Simulation summary

compound; symmetry; case; functional; remark; result
amorphous Ir80B20; -; melt-quenched; PBEsol; a learned potential made the glass; "representative B-to-nearest-B distance 3.13 Å; typical distance from B to its nearest Ir neighbor 2.10 Å; representative Ir-to-nearest-Ir distance 2.61 Å"
Al; Fm-3m; randomly placed interstitial B atoms, 5.8 per 100 lattice sites; PBEsol; -; "typical spacing from one boron atom to the closest other boron atom 4.00 Å; typical nearest-neighbor distance from B to Al 2.11 Å; typical spacing from one aluminum atom to the closest other aluminum atom 2.78 Å"